DFT results

Crystal  System  Theory  Remark  Lower-bound log₁₀ uptake-rate ratio, TiN(100)/Si3N4, at 150 °C  Lower-bound log₁₀ uptake-rate ratio, TiN(100)/Si3N4, at 250 °C  Lower-bound log₁₀ uptake-rate ratio, TiN(100)/Si3N4, at 350 °C  Upper bound on log10(r_TiN(100)/r_Si3N4) at 150 °C  Upper bound on log10(r_TiN(100)/r_Si3N4) at 250 °C  Upper bound on log10(r_TiN(100)/r_Si3N4) at 350 °C
bare TiN(100) versus amorphous Si3N4 with 4.3 NH2 and 4.3 NH per nm²  initial uptake of RuO4 after the inhibitor ethanol (100 Pa; a full layer wherever it stays), precursor at 10 Pa  transition-state theory on r²SCAN+rVV10 (no better than guessing on published processes)  this method missed its lab check on sticking probabilities; first steps on ideal surfaces, not a film's selectivity; one patch of a glass that a learned potential made; the limits are for a further step that takes 1 s or no time; the slab has a lower form; this approach missed its lab check on selectivity; uptake on Si3N4 is rough; uptake on TiN(100) is rough  7.5  6.9  6.4  10.4  9.2  8.4